| Formula | System | Functional | Remark | Result |
|---|---|---|---|---|
| non-inverted GaSe bilayer with AbbA AbbA stacking (sites lettered from the bottom, anions in capitals) | at 2 GPa vertical pressure, sites listed from the bottom up, capitals for anions | HSE06-D3(BJ) on r2SCAN+rVV10 geometries | not checked against measurements; sensitive to the layer spacing, which this method didn't relax | energy (enthalpy) relative to AbbA BccB stacking 200.01 meV per unit cell |
| double-layer GaS with no interlayer rotation at the halfway point of the slip between AbbA BccB and AbbA CaaC stacking orders | at 2 GPa vertical pressure, sites listed from the bottom up, capitals for anions | LDA | not checked against measurements | energy (enthalpy) relative to AbbA BccB stacking 30.02 meV per unit cell; interlayer spacing between the facing atomic planes 2.874 Å |